Simulation summary

Compound	System	Functional	Remark	Result
Rh(CH2CHCH2)(CO)(a) → Rh(CH2CHCH2)(a) + CO(a) on the rhodium (111) surface	-	r2SCAN+rVV10//rev-vdW-DF2	this method puts whole depositions too far uphill; the slab's lower magnetic state isn't used	surface reaction energy ΔE, each adsorbate in its own cell 0.12 eV
CH3CHCH_ads → CH3CHC_ads + H_ads on aluminum-terminated theta-phase CuAl2(001)	-	rev-vdW-DF2	not checked against measurements	surface reaction energy ΔE, each adsorbate in its own cell 0.77 eV
clean Ge(001)-2×1	reaction Sb (adatom) + Ge (top layer) → Sb (top layer) + Ge (adatom) (an adatom's exchange into the top layer), 2.56 nm² cell	RPBE//r2SCAN+rVV10	not checked against measurements	energy of reaction -0.31 eV
conversion of adsorbed CH2C and adsorbed oxygen into adsorbed CHC and adsorbed OH on Ru(10-15)	-	r2SCAN+rVV10//rev-vdW-DF2	not checked against measurements	surface reaction energy ΔE, each adsorbate in its own cell -0.12 eV
IrO2 (110) surface, no adsorbates	etch step ClF3(g) → ClF (near the surface, with no covalent bond to it) + 2 F (each on 1 Ir) (ClF3 breaking its Cl-F bond), lateral cell area of 1.20 nm²	RPBE//r2SCAN+rVV10	not checked against measurements; a structure isn't fully relaxed; its electronic state is in doubt	ΔE_rxn (separated reactants → product) -4.11 eV
CHC* dissociation into CH* and C* on W(110)	-	optB88-vdW//rev-vdW-DF2	not checked against measurements	surface reaction energy ΔE, each adsorbate in its own cell -0.07 eV
amorphous phosphosilicate with a 1:8 phosphorus-to-silicon atom ratio (represented by Si32P4O74)	reaction Si-O + H2 → Si-H + H-O of one molecule with one Si-O bond, attack on Si bonded to 4 O, cleaving one 1.63 Å bond to O that bridges 2 Si at 156°, site chosen for low product energy	rev-vdW-DF2 on r2SCAN+rVV10 geometries	the same calculation in r2SCAN+rVV10 missed its lab check on reaction energies; the glass is a bond-switching model	E(product) − E(empty glass) − E(free molecule) 0.66 eV
the reaction MoOF4* → MoF4* + O* on Mo(110)	-	optB88-vdW//rev-vdW-DF2	this method puts whole depositions too far uphill	surface reaction energy ΔE, each adsorbate in its own cell -0.93 eV
NiAl(110) with 9.7 F per nm² on its terrace	etch step *NiF + *F → NiF2(g) (the Ni is an adatom, and takes F from the terrace), 0.92 nm² cell	r2SCAN+rVV10	not checked against measurements; other bonds change too	ΔE to the adsorbed final state, prior to desorption -0.22 eV
dissociation of adsorbed CH3O into adsorbed CH3 and an adsorbed O atom on Si-terminated PtSi(011) (axes b < a < c)	-	optB88-vdW//rev-vdW-DF2	not checked against measurements; the surface itself rearranges	surface reaction energy ΔE, each adsorbate in its own cell -0.58 eV
reaction cyclo[CH2CH2CH2CHCH]* → cyclo[CH2CH2CHCHCH]* + H* on Si-terminated hexagonal MoSi2(10-11)	-	r2SCAN+rVV10//rev-vdW-DF2	not checked against measurements	surface reaction energy ΔE, each adsorbate in its own cell 0.39 eV
the reaction WOCl4* + SiH3* → WOCl3* + SiH3Cl* on Si-terminated tetragonal WSi2(112)	-	RPBE//rev-vdW-DF2	this method puts whole depositions too far uphill; the surface itself rearranges	surface reaction energy ΔE, each adsorbate in its own cell 0.26 eV
H-covered 4H-SiC(000-1) with bilayer steps, apart from the reacting sites	reaction H(g) + SiH3* → SiH2* + H2(g) (abstraction by a radical) at a surface Si atom at a step's edge, neighbouring Si capped by H, 2.62 nm² simulation cell	ωB97M-V//r2SCAN+rVV10	not checked against measurements	E(separated products) − E(separated reactants) -0.71 eV; pre-desorption reaction energy, from separated reactants to adsorbed products -0.75 eV; E_des of the gaseous product 0.04 eV
CH2CH(ads) → CH2(ads) + CH(ads) on Mo5Si3(110) with Si termination	-	optB88-vdW//rev-vdW-DF2	not checked against measurements	surface reaction energy ΔE, each adsorbate in its own cell -0.04 eV
amorphous SiO2 with 4.1 OH per nm²	reaction [C2H2N3]* + Hf(NMe2)4 → NMe2* + [C2H2N3]Hf(NMe2)3 (Hf(NMe2)4 = tetrakis(dimethylamido)hafnium) at a full inhibitor layer of 1,2,4-triazole (bound by triazole + OH* → C2H2N3* + H2O; 3.4 per nm²), 1.45 nm² cell	r2SCAN+rVV10	not checked against measurements; one patch of a glass that a learned potential made; the slab has a lower form	reaction energy from the separated reactants to the adsorbed products -1.76 eV; E(separated products) − E(separated reactants) -0.79 eV
Si28B24N54C8H10 model of amorphous SiBCN with 8 at.% hydrogen	reaction B-C + H2 → B-H + H-C of one molecule with one B-C bond, one typical scissile bond (1.57 Å), attack at B bearing 2 N and 1 C, leaving-group C attached to 2 B and 2 Si at 108°, 113° and 114° to the scissile bond	r2SCAN+rVV10	this method missed its lab check on reaction energies; the glass is a bond-switching model; this glass's gap and easiest reactions may be those of defects	E(product) − E(empty glass) − E(free molecule) 0.03 eV
otherwise clean Si(001)-2×1, with one Ge atom in the nearest like top site that isn't bonded to the site	reaction SiH3* → SiH2* + H* (decomposition of an adsorbed fragment; the group's H moves to a surface Si atom that is three or more bonds from its site, and its Si atom bonds to a surface Ge atom that is two bonds from its site) at the two atoms of one dimer (Si-SiH3 and Si-H), 2.36 nm² cell	rev-vdW-DF2//r2SCAN+rVV10	not checked against measurements	energy of reaction -0.05 eV; reaction energy into the product at the optimal site identified -0.77 eV
clean (111) surface of copper	reaction HfCp(NMe2)3 → C11H22HfN3* + H* (by C-H scission; HfCp(NMe2)3 = (cyclopentadienyl)tris(dimethylamido)hafnium) at a full inhibitor layer of trichloro(propyl)silane (bound by Si(nPr)Cl3 → SiC3H7Cl2* + Cl*; 2.0 per nm²), less one molecule per cell,, lateral cell area: 1.48 nm²	optB88-vdW//r2SCAN+rVV10	not checked against measurements; the inhibitors move aside, over an unknown barrier	reaction energy from the separated reactants to the adsorbed products -1.11 eV
reaction cyclo[CH2CH2CH2CH2CH]* → cyclo[CH2CH2CH2CHCH]* + H* on Si-terminated ZrSi2(021) (axes c < a < b)	-	RPBE//rev-vdW-DF2	not checked against measurements	surface reaction energy ΔE, each adsorbate in its own cell 0.26 eV
reaction Ti(CH3NCH2)(N(CH3)2)3* → Ti(N(CH3)2)3* + CH3NCH2* on Si-terminated TiSi(210) (axes b < c < a)	-	rev-vdW-DF2	this method puts whole depositions too far uphill	surface reaction energy ΔE, each adsorbate in its own cell -0.83 eV
the reaction Hf(CH3NCH2)(N(CH3)2)3* → Hf(N(CH3)2)3* + CH3NCH2* on Hf/N-terminated HfN(100)	-	optB88-vdW//rev-vdW-DF2	this method puts whole depositions too far uphill; the program warned about an electronic state	surface reaction energy ΔE, each adsorbate in its own cell 0.59 eV
the reaction CH3N* → CH2N* + H* on Si-terminated NbSi2(10-12)	-	RPBE//rev-vdW-DF2	not checked against measurements; the surface itself rearranges	surface reaction energy ΔE, each adsorbate in its own cell 0.41 eV
bare (100) face of TiN	reaction Mo(PhEt)2 → C16H19Mo* + H* (by C-H scission, on the surface's metal atoms; Mo(PhEt)2 = bis(ethylbenzene)molybdenum) at a full inhibitor layer of acetylacetone (enol) (bound by Hacac → C5H7O2* + ½ H2; 3.4 per nm²), less one molecule per cell,, lateral cell area: 1.78 nm²	r2SCAN+rVV10	not checked against measurements; a product has no bond to the surface, and might desorb; its electronic state is in doubt	reaction energy from the separated reactants to the adsorbed products 0.78 eV
Ni(CO)2* dissociation to Ni(CO)* and CO* on the mixed Ni/Si termination of NiSi(010) (b < a < c setting)	-	RPBE//rev-vdW-DF2	this method puts whole depositions too far uphill	surface reaction energy ΔE, each adsorbate in its own cell -0.29 eV